MN15-L gives trigonal NaMgScI₆ (P312) (remark: doubtful) a conduction-band effective mass of 1.43 mₑ.
GLLB-SC gives monoclinic Sc₂Ga₄AlInO₁₂ (C2) (remark: doubtful: the differences between the cells may be largely numerical noise or rounding) a conduction-band effective mass of 0.40 mₑ.
HSE06+D3 gives monoclinic SOCl₂ (thionyl chloride) (P2₁/c) a conduction-band effective mass of 2.99 mₑ.
LDA (VWN) gives Sb2O3 (P21/m) (at 8 GPa) a conduction-band effective mass of 0.58 mₑ.
optB86b-vdW gives trigonal Ce₂HfO₆ (P3̄m1) (remark: doubtful) a conduction-band effective mass of 4.30 mₑ.
MGGAC gives CdHg2ZnTe4 (P-4m2) a conduction-band effective mass of 0.10 mₑ.
PBEsol predicts that monoclinic Al₃SiCP₂N (Pm) (remark: doubtful) has a conduction-band effective mass of 0.30 mₑ.
HISS gives triclinic C₄H₅BrClN₃ (P1̄) (P = 1 GPa) (remark: doubtful) a conduction-band effective mass of 3.20 mₑ.
GLLB-SC predicts that monoclinic BaGe₃Te₄ (Pm) (+1.5% (100) biaxial strain, out-of-plane dimension fixed) has a conduction-band effective mass of 0.34 mₑ.
r2SCAN+rVV10 gives alpha-SnSe (Pnma) a conduction-band effective mass of 0.22 mₑ.
HSE06+D3 predicts that 2H-gallium(II) sulfide (+1.5% uniaxial deformation along [112̄0], cell otherwise fixed) has a conduction-band effective mass of 0.49 mₑ.
AM05 gives Y3AlO6 (R3) (at 12 GPa) a conduction-band effective mass of 0.69 mₑ.
LDA predicts that C5FeO5 (C2/c) (at 2 GPa) has a conduction-band effective mass of 4.22 mₑ.
PBEsol predicts that monoclinic PbSnMgTe₃ (C2/c) (C2-ordered, unlike-pair fraction 71%) (remark: doubtful) has a conduction-band effective mass of 0.21 mₑ.
r2SCAN predicts that rhombohedral PbTl₂Se₂O₈ (R3̄m) has a conduction-band effective mass of 0.65 mₑ.
HSE06 gives cubic Mg₂RuH₆ (Fm3̄m) (P = 12 GPa) a conduction-band effective mass of 0.68 mₑ.